First-principles data

When HfSiO4 (Cmmm) (+1.5% uniaxial strain along [001]) is calculated with revPBE, the theoretical bandgap is 1.79 eV. As measured, unstrained HfSiO4 (amorphous) has a band gap of 6.0 eV.
When Cd₃SeTe₂ (P6₃mc) is calculated with PBEsol, the theoretical bandgap is 0.27 eV.